cubic SrF₂ (space group Fm3̄m) / GGA-PBEsol (remark: without LO-TO splitting) / top zone-centre optical mode: 283 1/cm [observed: highest zone-centre phonon 383 cm⁻¹ (fluorite, 300 K)]